At the DFT (r2SCAN) level, a (0 1 0)-oriented surface of Mg$_2$Y$_3$Au$_3$Zn in No. 38 (film thickness 19.5 Å) shows a density of states within about 0.2 eV of the Fermi level of 0.786 states/eV per atom.
According to hybrid DFT (HSE06), L12 Au$_3$Cu (remark: doubtful) has a density of states within about 0.2 eV of the Fermi level of 0.201 states/eV per atom.
According to r²SCAN+D3(BJ)-ATM, a (0 1 0)-oriented surface of Ti$_2$Ta$_4$Nb in No. 2 (film thickness 18.3 Å) has a density of states within about 0.2 eV of the Fermi level of 1.328 states/eV per atom.
At the DFT (r2SCAN) level, a (1 1 0)-oriented surface of SrCu$_3$Ge$_2$ in No. 12 (film thickness 3.9 Å) shows a density of states within about 0.2 eV of the Fermi level of 0.516 states/eV per atom.
According to hybrid DFT (HSE06), a (0 1 0)-oriented surface of MnFe$_4$PtNi$_2$ in No. 8 (film thickness 6.8 Å) has a density of states within about 0.2 eV of the Fermi level of 0.211 states/eV per atom, a spin polarisation near the Fermi level of -1.16 % and a largest spin moment on one atom of 4.329 μB.
According to DFT (r2SCAN), a (1 0 0)-oriented surface of Pt$_2$Ni in No. 139 (film thickness 6.8 Å) has a density of states within about 0.2 eV of the Fermi level of 0.933 states/eV per atom, a spin polarisation near the Fermi level of -41.52 % and a largest spin moment on one atom of 1.219 μB.
According to r²SCAN+D3(BJ)-ATM, a (1 0 0)-oriented surface of BaRhGe$_3$ in No. 107 (film thickness 11.3 Å) has a density of states within about 0.2 eV of the Fermi level of 0.463 states/eV per atom.
According to hybrid DFT (HSE06), a (1 1 0)-oriented surface of TiTaWRu in No. 99 (film thickness 8.9 Å) has a density of states within about 0.2 eV of the Fermi level of 0.576 states/eV per atom.
According to PBEsol+D3(BJ), CaMg$_3$ in No. 194 has a density of states within about 0.2 eV of the Fermi level of 0.624 states/eV per atom.
According to DFT (r2SCAN), a (11-20)-oriented surface of Nb$_2$CSi in No. 194 (film thickness 4.8 Å) has a density of states within about 0.2 eV of the Fermi level of 0.354 states/eV per atom.
According to DFT (r2SCAN), a (1 0 1)-oriented surface of Sr$_5$Au$_4$Ge in No. 123 (film thickness 11.0 Å) (remark: doubtful) has a density of states within about 0.2 eV of the Fermi level of 0.619 states/eV per atom.
According to TM, Ti$_2$IrGe$_2$ in No. 12 has a density of states within about 0.2 eV of the Fermi level of 0.603 states/eV per atom.
According to r²SCAN+SOC, a (0 1 0)-oriented surface of Nb$_2$WMo$_3$ in No. 65 (film thickness 6.7 Å) has a density of states within about 0.2 eV of the Fermi level of 0.994 states/eV per atom.
According to HSE12, a (110)-oriented film of Zr$_2$MnRh (slab thickness of about 11 Å) has a density of states within about 0.2 eV of the Fermi level of 0.403 states/eV per atom, a spin polarisation near the Fermi level of -5.18 % and a largest spin moment on one atom of 3.911 μB.
According to r²SCAN+SOC, a (1 0 0)-oriented surface of PtPb$_2$ in No. 140 (film thickness 10.5 Å) has a density of states within about 0.2 eV of the Fermi level of 0.554 states/eV per atom.
According to mBEEF, tetragonal Rh2UGe2(1 0 0) surface in P4/nmm, no. 129 (4.1 Å thick film) (remark: not the ground state) has a density of states within about 0.2 eV of the Fermi level of 0.784 states/eV per atom, a spin polarisation near the Fermi level of 46.50 % and a largest spin moment on one atom of 2.154 μB.
According to vdW-DF-C09, a (0 1 0)-oriented surface of CaGa$_4$ in No. 12 (film thickness 12.1 Å) has a density of states within about 0.2 eV of the Fermi level of 0.360 states/eV per atom.
According to HISS, a (1 1 0)-oriented surface of HfZr$_4$Ag in No. 123 (film thickness 8.8 Å) has a density of states within about 0.2 eV of the Fermi level of 1.268 states/eV per atom.
According to r²SCAN+rVV10, TaCo2Al5 in I4/mmm has a density of states within about 0.2 eV of the Fermi level of 0.156 states/eV per atom.
At the r²SCAN+D3(BJ)-ATM level, a sheet of NbWSnS6 in Cm (1 layer) shows a density of states within about 0.2 eV of the Fermi level of 0.359 states/eV per atom.
According to hybrid DFT (HSE06), SnGeTe3 in Ima2 has a density of states within about 0.2 eV of the Fermi level of 0.322 states/eV per atom.
According to vdW-DF-cx, the (101) surface of Ti2WSi2 in P4/mbm (10.6 Å film) has a density of states within about 0.2 eV of the Fermi level of 0.555 states/eV per atom.
According to vdW-DF-C09, YScIr in No. 189 has a density of states within about 0.2 eV of the Fermi level of 1.248 states/eV per atom.
At the DFT (r2SCAN) level, a (1 0 0)-oriented surface of Y$_2$ScAu in No. 44 (film thickness 7.1 Å) shows a density of states within about 0.2 eV of the Fermi level of 1.038 states/eV per atom.